DFT results

1. NH$_2$⁻ loss from GeF(NH$_2$)$_2$⁻ to form GeF(NH$_2$) in the gas phase: ωB97M-V//ωB97X-D3(BJ) (remark: not checked against measurements) dissociation energy at 0 K 2.82 eV
2. the gas-phase dissociation AlH(SiMe3)⁻ → Al(SiMe3)⁻ + H: ωB97M-V//ωB97X-D3(BJ) (remark: not checked against measurements) dissociation energy at 0 K 3.04 eV